{"compound": "hydrogen-terminated germanium (110) with one Ge-H bond per top-layer atom", "system": "etch step (*Ge)Ge(OH)3 + H2O(g) + NH3(g) → *GeH + Ge(OH)4(g) + NH3(g) (H2O breaking the last Ge-Ge back bond, with NH3 as the proton's relay; once the site has reacted with 2 H2O), cell area 1.36 nm²", "method": "r²SCAN+rVV10", "remark": "this method missed its lab check on barriers", "activation barrier (from the adsorbed state) [eV]": 0.82, "transition-state energy (relative to the separated reactants) [eV]": -0.20, "overall barrier (largest rise from any state to a later one, desorption included) [eV]": 0.82}
{"compound": "amorphous ternary oxide containing gallium and zinc in a mole ratio of 1 to 2", "system": "O atom (bonded to 2 Ga and 2 Zn; 3.53 Å from the defect) at an O vacancy holding one H (charge -1; as H on metal; the missing O was bonded to 1 Ga and 3 Zn; nearest metals Zn at 1.3 Å, Ga at 1.7 Å, Zn at 2.0 Å, Zn at 2.1 Å and Zn at 3.2 Å)", "method": "HSE06 on r²SCAN geometries", "remark": "such values missed their lab check; a learned potential made the glass; it may ionize in a larger cell; metals trap two of the electrons, and in HSE06 such forms are almost never as stable as charge +1", "quadrupole coupling C_Q of ¹⁷O [MHz]": 4.37}
{"compound": "A-La2O3", "system": "antimony substitutional on lanthanum (Sb_La), M_tot = 0 μ_B at q = +2, M_tot = 1 μ_B at q = +1, metastable state at q = +1", "method": "HISS", "remark": "one charge is never the lowest (negative U); one vibration describes it poorly; the host also self-traps holes; such barriers missed their lab check, and real ones can be far lower", "classical capture barrier from the configuration-coordinate curves (hole capture at charge +1) [eV]": 0.62, "Marcus capture barrier (hole capture at charge +1) [eV]": 0.34}
{"compound": "TiB2", "space_group": "P6/mmm", "system": "C trapped at a vacancy of Ti, C next to 3 B, host B displaced off the lattice sites", "method": "PBEsol on rescaled r²SCAN geometries", "remark": "not checked against measurements", "binding energy of interstitial C to the vacancy (positive if they attract, without zero-point energy) [eV]": 3.94, "binding energy of interstitial C to the vacancy (positive if they attract, with zero-point energy from r2SCAN) [eV]": 3.94}
{"compound": "hydroxylated α-Al2O3(0001) (15.3 bridging OH nm⁻²)", "system": "reaction O-H* + Al(iBu)3 → O-Al(iBu)2* + isobutane (first ligand exchange), cell area 1.37 nm²", "method": "r²SCAN+rVV10", "zero-point correction to the activation barrier (from the adsorbed state) [eV]": -0.11, "zero-point correction to the transition-state energy (relative to the separated reactants) [eV]": -0.10, "zero-point correction to the adsorption energy before reaction [eV]": 0.02, "zero-point correction to the reaction energy (from the separated reactants to the separated products) [eV]": 0.03}
{"compound": "In in place of one Si atom 5.1 Å below the Si/Ti-terminated Ti5Si3(0001) surface", "method": "r²SCAN+rVV10 on rescaled rev-vdW-DF2 geometries", "remark": "the same calculation in rev-vdW-DF2 missed its lab check on pure metals; the slab may have a lower magnetic state; run without spin, though it may be magnetic", "substitution energy (In taken from gaseous InH3 minus 3/2 H2, Si returned to solid Si) [eV]": 0.15}
{"compound": "amorphous In-Ga-Zn oxide (In:Ga:Zn = 1:3:2)", "system": "O atom (of those within 4 Å) whose 1s level changes most at an O vacancy (charge +2)", "method": "r²SCAN ΔSCF", "remark": "not checked against measurements; a learned potential made the glass; without the cell's charged background, about 0.2 eV higher per unit of positive charge; some sites include a lasting rearrangement of the glass", "core-level O 1s binding-energy shift (relative to its element's mean in the defect-free film, mean over 33 sites) [eV]": 0.34, "core-level O 1s binding-energy shift (relative to its element's mean in the defect-free film, lowest of 33 sites) [eV]": -0.66, "core-level O 1s binding-energy shift (relative to its element's mean in the defect-free film, highest of 33 sites) [eV]": 0.96, "core-level O 1s binding-energy shift (relative to its element's mean in the defect-free film, mean over the 5 sites where it's bonded to 1 In and 2 Ga) [eV]": 0.46}
{"compound": "hydrogen-terminated silicon (100)-(2×1) with one hydrogen atom at each end of every dimer", "system": "band of the bend of CH bonded to two C and Ru (mixed with the C-C stretch of CH bonded to two C and Ru; the 3rd highest in wavenumber of 5 such; 3 modes per cell) at the reacting site after the step Si-H* + Ru(EtCp)(dmpd) → Si-Ru(EtCp)* + Hdmpd (dmpd = 2,4-dimethylpentadienyl), 1.2 nm² surface cell", "method": "r²SCAN+rVV10", "remark": "the product may have lower forms", "harmonic wavenumber of the band's lowest mode [cm-1]": 1026, "harmonic wavenumber of the band's highest mode [cm-1]": 1063, "harmonic wavenumber (as seen by a field normal to the surface) [cm-1]": 1050, "harmonic wavenumber (as seen by a field parallel to the surface) [cm-1]": 1036}